formula	symmetry	system	theory	ionisation energy [eV]
TiCl$_{3}$	-	2D form	AM05	5.10
ScAl$_{3}$N$_{4}$(11$\bar{2}$0) surface	P3m1	6.4 Å film	hybrid DFT (HSE06)	5.78